{"formula": "Si(100)-2×1 fully terminated by H–Si–Si–H dimers", "case": "reaction Si-H* + SiH2Me2 → Si-SiHMe2* + H2 (ligand exchange on a hydrogen-ended surface), computational cell spanning 1.18 nm^2", "xc": "r2SCAN+rVV10", "remark": "not checked against measurements", "adsorption energy before reaction (negative if bound) [eV]": -0.27, "reaction energy (from the separated reactants to the separated products) [eV]": -0.25, "reaction energy (from the separated reactants to the adsorbed products, before desorption) [eV]": -0.26, "desorption energy of the gaseous product [eV]": 0.02}
{"formula": "hydroxylated (101) surface of α-cristobalite SiO2, 4.9 OH nm⁻², all single silanols", "case": "reaction O-Ni(acac)* + H2O → O-Ni(OH)* + Hacac (co-reactant's ligand exchange; following O-H* + Ni(acac)2 → O-Ni(acac)* + Hacac; the grafted Ni is bonded to one O and one OH of the surface), 1.63 nm² simulation cell", "xc": "HSE06-D3(BJ)//r2SCAN+rVV10", "remark": "not checked against measurements", "adsorption energy before reaction (negative if bound) [eV]": -0.79, "reaction energy (from the separated reactants to the separated products) [eV]": 1.60, "reaction energy (from the separated reactants to the separated products, at the best site found) [eV]": 1.09, "reaction energy (from the separated reactants to the adsorbed products, before desorption) [eV]": 0.67, "desorption energy of the gaseous product [eV]": 0.93}
{"formula": "Ge(110):H (1 H per top Ge)", "case": "etch step Br2(g) → Br (on a further Ge) + Br (on the site's own Ge), with the surface's Ge-Ge and Ge-Ge parted, and Ge-H formed (the first reaction of Br2 near the Ge-Ge chain bond of (*Ge)(*GeH)2GeH), lateral cell size: 1.36 nm²", "xc": "rev-vdW-DF2//r2SCAN+rVV10", "remark": "not checked against measurements", "adsorption energy before reaction (negative if bound) [eV]": -0.41, "reaction energy (from the separated reactants to the product) [eV]": -0.92}
{"formula": "bare Pt(111)", "case": "reaction NH3 → NH2* + H* (dissociative adsorption), 1.07 nm² cell", "xc": "r2SCAN+rVV10", "remark": "not checked against measurements; its electronic state is in doubt", "adsorption energy before reaction (negative if bound) [eV]": -1.31, "reaction energy (from the separated reactants to the product) [eV]": -0.08, "reaction energy (from the separated reactants to the product, at the best site found) [eV]": -0.75}
{"formula": "clean GaN (10-10)", "case": "reaction PH3(g) → PH2* + H* (dissociative adsorption; PH2 goes to the Ga atom and H to the N atom) at two bonded surface atoms (bare Ga and bare N), 1.32 nm² simulation cell", "xc": "ωB97M-V//r2SCAN+rVV10", "remark": "not checked against measurements", "adsorption energy before reaction (negative if bound) [eV]": -0.99, "reaction energy (from the separated reactants to the product) [eV]": -2.42}
{"formula": "β-Si3N4(0001) with respective NH2 and NH surface densities of 6.0 and 6.0 nm⁻²", "case": "reaction N-H* + B(NMe2)3 → N-B(NMe2)2* + HNMe2 (first ligand exchange), computational cell spanning 1.50 nm^2", "xc": "rev-vdW-DF2//r2SCAN+rVV10", "remark": "not checked against measurements", "adsorption energy before reaction (negative if bound) [eV]": -0.70, "reaction energy (from the separated reactants to the separated products) [eV]": 0.03, "reaction energy (from the separated reactants to the adsorbed products, before desorption) [eV]": -0.29, "desorption energy of the gaseous product [eV]": 0.32}
{"formula": "amorphous Al2O3 with 7.2 OH per nm²", "case": "reaction O-H* + InMe3 → O-InMe2* + CH4 (first ligand exchange), 1.11 nm² cell", "xc": "ωB97M-V//r2SCAN+rVV10", "remark": "not checked against measurements; one patch of a glass that a learned potential made", "adsorption energy before reaction (negative if bound) [eV]": -1.27, "reaction energy (from the separated reactants to the separated products) [eV]": -2.32, "reaction energy (from the separated reactants to the adsorbed products, before desorption) [eV]": -2.53, "desorption energy of the gaseous product [eV]": 0.21}
{"formula": "bare bixbyite In2O3(111)", "case": "etch step CF3I(g) → CF3 (on 1 O) + I (on 3 In) (CF3I breaking its C-I bond), 1.78 nm² cell", "xc": "HSE06-D3(BJ)//r2SCAN+rVV10", "remark": "not checked against measurements", "adsorption energy before reaction (negative if bound) [eV]": -0.85, "reaction energy (from the separated reactants to the product) [eV]": -3.83}
{"formula": "Si0.5Ge0.5(100)(2×1) with two H per dimer (one on each atom)", "case": "etch step (*Ge)2(*SiH)Ge• + CF3I(g) → (*Ge)2(*SiH)GeI + CF3(g) (the dangling bond taking I from CF3I), lateral cell size: 1.22 nm²", "xc": "rev-vdW-DF2//r2SCAN+rVV10", "remark": "not checked against measurements; one random arrangement of the alloy", "adsorption energy before reaction (negative if bound) [eV]": -0.33, "reaction energy (from the separated reactants to the separated products) [eV]": -0.27, "reaction energy (from the separated reactants to the adsorbed products, before desorption) [eV]": -0.42, "desorption energy of the gaseous product [eV]": 0.15}
{"formula": "GaAs(110) passivated with OH on Ga and H on As, one on each top-layer atom", "case": "reaction O-H* + Ti(NMe2)4 → O-Ti(NMe2)3* + HNMe2 (first ligand exchange), 1.35 nm² simulation cell", "xc": "r2SCAN+rVV10", "remark": "not checked against measurements", "adsorption energy before reaction (negative if bound) [eV]": -1.03, "reaction energy (from the separated reactants to the separated products) [eV]": -1.29, "reaction energy (from the separated reactants to the separated products, at the best site found) [eV]": -1.82, "reaction energy (from the separated reactants to the adsorbed products, before desorption) [eV]": -1.55, "desorption energy of the gaseous product [eV]": 0.26}
{"formula": "TiN(111) capped by a complete NH layer occupying the next N layer's sites", "case": "reaction N-H* + Sn(NMe2)4 → N-Sn(NMe2)3* + HNMe2 (first ligand exchange), 0.93 nm² simulation cell", "xc": "rev-vdW-DF2//r2SCAN+rVV10", "remark": "not checked against measurements; a structure isn't fully relaxed", "adsorption energy before reaction (negative if bound) [eV]": -0.75}
{"formula": "SrTiO3(001) (tetragonal phase, TiO2 termination, no adsorbates)", "case": "etch step *TiBr + HBr(g) → *TiBr-Br + H (on 1 O) (HBr splitting its H-Br bond; once the site has reacted with 1 HBr), in-plane supercell area: 1.21 nm2", "xc": "HSE06-D3(BJ)//r2SCAN+rVV10", "remark": "not checked against measurements", "adsorption energy before reaction (negative if bound) [eV]": -0.63}
{"formula": "amorphous AlOF (a-AlOF)", "case": "ligand transfer F* + SOCl2 → Cl* + SOFCl, which hands Cl to a top Al atom (originally bonded to 4 F and 2 O), in-plane supercell area: 1.39 nm2", "xc": "HSE06-D3(BJ)//r2SCAN+rVV10", "remark": "not checked against measurements; one site of one small amorphous model; the starting site has a lower form", "adsorption energy before reaction (negative if bound) [eV]": -1.01, "reaction energy (from the separated reactants to the separated products) [eV]": 0.17, "reaction energy (from the separated reactants to the adsorbed products, before desorption) [eV]": 0.56}
{"formula": "alpha-AlF3(11-20)", "case": "ligand transfer F* + HI → I* + HF, which hands I to a top Al atom (originally bonded to 5 F), in-plane supercell area: 1.39 nm2", "xc": "HSE06-D3(BJ)//r2SCAN+rVV10", "remark": "not checked against measurements", "adsorption energy before reaction (negative if bound) [eV]": -0.62, "reaction energy (from the separated reactants to the separated products) [eV]": 0.18, "reaction energy (from the separated reactants to the adsorbed products, before desorption) [eV]": -0.74, "desorption energy of the gaseous product [eV]": 0.91}
{"formula": "CoCl2(10-14) slab with one more CoCl2 unit", "case": "ligand transfer Cl* + HCOOH → HCOO* + HCl, which hands HCOO to the added Co atom (originally bonded to 4 Cl), in-plane supercell area: 1.49 nm2", "xc": "HSE06-D3(BJ)//r2SCAN+rVV10", "remark": "not checked against measurements", "adsorption energy before reaction (negative if bound) [eV]": -1.27, "reaction energy (from the separated reactants to the separated products) [eV]": 0.11, "reaction energy (from the separated reactants to the adsorbed products, before desorption) [eV]": -0.17, "desorption energy of the gaseous product [eV]": 0.27}
{"formula": "clean InN (10-10)", "case": "reaction H2O(g) → OH* + H* (dissociative adsorption; OH goes to the In atom and H to the N atom) at two top atoms that face each other across a trough (bare In and bare N), 1.61 nm² simulation cell", "xc": "r2SCAN+rVV10", "remark": "not checked against measurements", "adsorption energy before reaction (negative if bound) [eV]": -0.87, "reaction energy (from the separated reactants to the product) [eV]": -2.09}